Calculated properties

At the DFT (PBE) level, an isolated sheet of HfZr2TaS8 shows a work function of 5.29 eV.
At the MACE-MPA-0 (machine-learned potential) level, Fe4Ni (space group I4/m) shows a shear modulus (Hill average) of 75.91 GPa, a Young's modulus (Hill average) of 200.1 GPa, an elastic constant C11 of 284.6 GPa, an elastic constant C12 of 104.1 GPa, an elastic constant C13 of 160.7 GPa and an elastic constant C33 of 231.4 GPa.
According to vdW-DF-cx, an isolated sheet of HfTeS2 (space group P2_1/m) (1 layer) (remark: doubtful: it includes the strain energy of another functional's geometry) has a formation energy of -1.13 eV/atom.
At the LAK level, an isolated sheet of GeSb2SeTe3 (space group R3m) (1 layer) (remark: doubtful: it includes the strain energy of another functional's geometry) shows a formation energy of -0.03 eV/atom.
At the DFT (PBEsol) level, the (001) surface of WGeSi (space group C2/m) (12.1 Å film) shows a mean distance to the nearest neighbour of 2.592 Å, a distance between the film's outermost nuclei of 10.98 Å and a shortest distance between two atoms of 2.531 Å.
At the DFT-LDA level, PdPt7Ge4Si4 (space group Cm) shows a density of 12.80 g/cm³, a mean distance to the nearest neighbour of 2.425 Å, a lattice constant a of 11.95 Å, a lattice constant b of 7.236 Å, a lattice constant c of 5.628 Å and a β of the conventional cell of 90.32 °.
According to PW91, LaIr2As2 (space group P4/nmm) has a density of states within about 0.2 eV of the Fermi level of 0.575 states/eV per atom.
At the CHGNet 0.3.0 (machine-learned potential) level, the (110) surface of CrAu4 (space group I4/m) (9.2 Å film) shows a surface energy of 0.39 J/m2.
At the SevenNet-l3i5 (machine-learned potential) level, V_Si (q = 0) (site 3 of 4) in ordered Sn0.2Si0.8C (space group Cm) (30-atom cell, from the pure elements) shows a formation energy of 6.96 eV.
According to DFT (PBEsol), Sr2PtAgAs2 (space group P-6m2) has a lattice constant a of 4.341 Å and a lattice constant c of 8.732 Å.
According to DFT (PBEsol), V_C (q = 0) (site 3 of 3) in carborundum (space group Imm2) (30-atom cell) has a density of states within about 0.4 eV of the Fermi level of 0.134 states/eV per atom.
At the DFT (PBE) level, the (001) surface of MgHfTiO5 (space group C2/m) (10.1 Å film) shows an electron affinity of 3.99 eV.